Calculated properties

We ran r2SCAN with HSE06 band edges on a Re3Y/a-HfO2 gate stack (remark: a learned potential made the glass; doubtful) and found that its barrier height ΦBp is 4.37 eV. When C2/c Y2MoO6 (100) deposited on Pnma Cs2S (100) is calculated with r2SCAN+rVV10, the interface separation energy is 0.701 J/m^2, the d_min (film–substrate) is 2.75 Å and the interfacial dipole energy is 2.01 eV. We ran r2SCAN+rVV10 with HSE06 band edges on a Pm-3m Ti3AlN (100) contact on Fm-3m Li2Te (111), fit 2 (remark: this method failed a lab check: a barrier's change between two metals on one substrate) and found that its barrier height ΦBn is 0.728 eV and its barrier height ΦBp is 2.19 eV. We ran r2SCAN+rVV10 on F-43m AlSb(110) on Fm-3m NaBr(100) and found that its interface separation energy is 0.262 J/m^2, its d_min (film–substrate) is 2.61 Å and its interfacial dipole energy is 1.35 eV. When the β-(Al0.125Ga0.875)2O3/β-Ga2O3 interface (substrate: β-AlIn0.5Ga0.5O3(010)) is calculated with a dielectric-dependent hybrid + spin-orbit coupling (remark: this method failed a lab check: barrier for holes), the band offset VBM(β-(Al0.125Ga0.875)2O3) − VBM(β-Ga2O3) is 0.0355 eV. When P-4m2 InGaP2(100) [zincblende (110)] on Fddd Ag2SeO4(011) is calculated with r2SCAN+rVV10 with HSE06 band edges, the band offset VBM(InGaP2) − VBM(Ag2SeO4) is 1.29 eV and the band offset CBM(InGaP2) − CBM(Ag2SeO4) is 1.04 eV. We ran DFT (r2SCAN) on the (105) surface of AlFeTc (space group I4mm, no. 107) and found that its surface energy γ is 2.4 J/m^2. When the Zn0.625Cd0.375S0.4375Se0.5625/Zn0.625Cd0.375S0.4375Se0.375Te0.1875 interface (substrate: Zn0.625Cd0.375S0.4375Se0.375Te0.1875(001)) is calculated with HSE06 + spin-orbit coupling, the band offset CBM(Zn0.625Cd0.375S0.4375Se0.375Te0.1875) − CBM(Zn0.625Cd0.375S0.4375Se0.5625) is 0.0664 eV, the band offset VBM(Zn0.625Cd0.375S0.4375Se0.5625) − VBM(Zn0.625Cd0.375S0.4375Se0.375Te0.1875) is -0.343 eV, the calculated bandgap of Zn0.625Cd0.375S0.4375Se0.5625 is 2.10 eV and the calculated bandgap of Zn0.625Cd0.375S0.4375Se0.375Te0.1875 is 1.82 eV. When Pm-3m TbMg (100) deposited on P6_3mc ZnS (10-10) [4H polytype] is calculated with r2SCAN+rVV10 (remark: this method failed a lab check: work of separation), the interface separation energy is 2.12 J/m^2. When F-43m AlSb (110) deposited on Imma Zn2SnO4 (100) [spinel (110)] is calculated with r2SCAN+rVV10, the interface separation energy is 1.72 J/m^2, the d_min (film–substrate) is 1.74 Å and the interfacial dipole energy is -0.232 eV. We ran r2SCAN+rVV10 on Pt(111) on ZrO2-ended BaZrO3(001) (cubic perovskite structure) and found that its equilibrium interface separation deq is 2.27 Å. When P6_3/mmc WSe2 (0001) covered by R-3 ZnPdF6 (0001) is calculated with r2SCAN+rVV10 with HSE06 band edges, the band offset VBM(ZnPdF6) − VBM(WSe2) is -3.40 eV and the band offset CBM(ZnPdF6) − CBM(WSe2) is -0.918 eV. We ran r2SCAN+rVV10 with HSE06 band edges on P2_1/c TaON (100) covered by P2/c NiWO4 (120) and found that its band offset VBM(NiWO4) − VBM(TaON) is 0.0565 eV and its band offset CBM(NiWO4) − CBM(TaON) is 0.866 eV. We ran r2SCAN+rVV10 with HSE06 band edges on F-43m GaAs (110) covered by Pm-3m RbMnF3 (110), fit 2 and found that its band offset VBM(RbMnF3) − VBM(GaAs) is -2.92 eV and its band offset CBM(RbMnF3) − CBM(GaAs) is 1.26 eV. When Fm-3m CaF2 (110) deposited on P4/nmm ThOTe (001) is calculated with r2SCAN+rVV10, the interface separation energy is 0.239 J/m^2, the d_min (film–substrate) is 3.24 Å and the interfacial dipole energy is -0.100 eV. When I-42d CuInS2 (110) deposited on P2_1/c LaTaO4 (001), fit 2 is calculated with r2SCAN+rVV10, the interface separation energy is 0.971 J/m^2, the d_min (film–substrate) is 2.04 Å and the interfacial dipole energy is 1.78 eV. We ran r2SCAN+rVV10 on Pm-3m TlCl (100) deposited on P-43m Cu3VS4 (100) and found that its d_min (film–substrate) is 2.22 Å. We ran r2SCAN+rVV10 on Mo (110) in contact with MoC (10−10) and found that its work of interfacial separation per unit area is 5.96 J/m^2, its work of adhesion (capped at twice the metal surface energy) is 5.96 J/m^2, its equilibrium wetting angle θeq is 39.8 deg and its equilibrium interface separation deq is 1.56 Å. When 1L-MoSi2N4/1L-MgAl2S4 is calculated with r2SCAN+rVV10 with HSE06 band edges (remark: this method failed a lab check: barrier for holes), the band offset VBM(MgAl2S4) − VBM(MoSi2N4) is 0.0578 eV. When Rh (001) in contact with BaWO4 (101) is calculated with r2SCAN+rVV10 with HSE06 band edges, the barrier height ΦBn is 2.58 eV. We ran HSE06 with spin-orbit coupling where it matters, averaged at 300 K, over all directions on Ca3AsN (space group Pnma, no. 62) and found that its direction-averaged hole mass from HSE06 is 0.47 m₀. We ran r2SCAN+rVV10 with HSE06 band edges on Pnma Ca2SiO4 (110) covered by Fd-3m C (100), fit 4 and found that its band offset VBM(C) − VBM(Ca2SiO4) is -1.06 eV and its band offset CBM(C) − CBM(Ca2SiO4) is -1.69 eV. We ran r2SCAN+rVV10 with HSE06 band edges on P-4m2 HgCdTe2(100) [zincblende (110)] on R-3c Al2O3(01-12) and found that its band offset VBM(HgCdTe2) − VBM(Al2O3) is 3.18 eV and its band offset CBM(HgCdTe2) − CBM(Al2O3) is -4.58 eV. When I-42d CuAlS2 (101) covered by P6_3/mmc K3As (10-10) is calculated with r2SCAN+rVV10 with HSE06 band edges, the band offset VBM(K3As) − VBM(CuAlS2) is 2.39 eV and the band offset CBM(K3As) − CBM(CuAlS2) is -0.0123 eV. When I4/mmm RbAgO(110) on P42/mnm SnO2(101) is calculated with r2SCAN+rVV10, the interface separation energy is 1.11 J/m^2, the d_min (film–substrate) is 2.13 Å and the interfacial dipole energy is -4.32 eV. When Fd-3m LaRh2 (100) deposited on I4mm BaSrTi2O6 (110) [perovskite (100)] is calculated with r2SCAN+rVV10 (remark: this method failed a lab check: work of separation), the interface separation energy is 2.16 J/m^2. When Pm-3m SrMg(100) on R-3m LaCuO2(01-12) is calculated with r2SCAN+rVV10 (remark: this method failed a lab check: work of separation), the interface separation energy is 0.946 J/m^2. We ran r2SCAN+rVV10 on Fm-3m Pd (110) deposited on Pm-3m Rb3AuO (110) (remark: this method failed a lab check: work of separation) and found that its interface separation energy is 1.39 J/m^2. We ran r2SCAN+rVV10 on Pm-3m LaPd3(111) on Pnma LaYO3(110), fit 2 (remark: this method failed a lab check: work of separation) and found that its interface separation energy is 1.76 J/m^2. When a bilayer of CuC3NH4I is calculated with r2SCAN+rVV10 (remark: this method failed a lab check: normal stiffness), the interlayer normal stiffness is 33.0 GPa/nm. We ran r2SCAN+rVV10 on Pnnm Ti2Se (010) deposited on Fm-3m Au (111) and found that its interface separation energy is 2.51 J/m^2, its d_min (film–substrate) is 2.63 Å and its work function difference (Ti2Se minus Au) is -1.48 eV. When ZrSc (space group P-6m2, no. 187) is calculated with DFT (r2SCAN), the incompressibility is 75 GPa.